Calculated properties

Crystal & Space group & Theory & m_e* [mₑ] \\
\hline
monoclinic CsScTe2 & C2/c, monoclinic & GAM & 1.80 \\
tetragonal CuCd2GaS4 & I-4, tetragonal & HISS & 0.19 \\
tetragonal HfSi3C4 & P-4m2, tetragonal & AK13 & 0.40 \\
rhombohedral Zn2Ga2O5 & R3m, rhombohedral & r2SCAN+D4 & 0.23 \\
monoclinic Mg2ZnCdSe4 & Cm, monoclinic & r2SCAN-L & 0.17 \\
MoW3O12 & P1 & BEEF-vdW & 0.76 \\
monoclinic SnGe2SSeTe & Cm, monoclinic & optB88-vdW & 0.20 \\
In2Al3P4Sb & Cm & DFT-PBEsol & 0.33 \\